{"formula": "amorphous SiO2 bearing 4.1 silicon-bound CH3 groups per square nanometer", "case": "O atom (in C2H4O2; bonded to H and C; donating an H bond to O) of reacted acetic acid (turned into C3H7O2 (with CH3 from the slab, on Si)), areal coverage of 0.69 per square nanometer", "xc": "HSE06 ΔSCF on r²SCAN+rVV10 geometries", "remark": "its lab check passed, but had no case like this; one small patch, and a learned potential made the glass; other products may be lower", "O 1s XPS binding energy referred to the vacuum level of the surface before adsorption and calibrated to a single measured peak [eV]": 537.19, "O 1s relative binding energy (substrate line set to zero) [eV]": -0.09}